A Ga substitutional on Si (GaSi) in alpha-quartz SiO₂ (charge +1, spin 1, about C1 symmetry, nucleus: O with 2 Si at 1.60 to 1.64 Å, 2.48 Å from the atom with the most spin) was studied in HSE06 (remark: HSE06, which gave the structure, may spread the hole too far), where its principal ¹⁷O hyperfine value (smallest in size) equals 1.08 MHz, its principal ¹⁷O hyperfine value (middle in size) equals 1.16 MHz, its principal ¹⁷O hyperfine value (largest in size) equals -28.7 MHz and its core-polarization part of the isotropic ¹⁷O hyperfine coupling equals 8.18 MHz. An Al substitutional on Hf (AlHf) in m-HfO₂ (charge 0, spin 1/2, about C1 symmetry, nucleus: O with 3 Hf at 2.03 to 2.16 Å, 2.94 Å from the atom with the most spin) was studied in HSE06 (remark: a lower, rearranged state exists), where its principal ¹⁷O hyperfine value (smallest in size) equals 0.23 MHz, its principal ¹⁷O hyperfine value (middle in size) equals 0.50 MHz, its principal ¹⁷O hyperfine value (largest in size) equals -12.0 MHz and its core-polarization part of the isotropic ¹⁷O hyperfine coupling equals 3.32 MHz. A complex of a Cl substitutional on O and an O vacancy defect (ClO–VO) in sapphire (Al₂O₃) (charge 0, spin 1/2, about C1 symmetry, nucleus: O with 4 Al at 1.82 to 2.01 Å, 2.62 Å from the atom with the most spin) was studied in HSE06, where its principal ¹⁷O hyperfine value (smallest in size) equals -61.0 MHz, its principal ¹⁷O hyperfine value (middle in size) equals -61.3 MHz, its principal ¹⁷O hyperfine value (largest in size) equals -83.8 MHz and its core-polarization part of the isotropic ¹⁷O hyperfine coupling equals 5.05 MHz.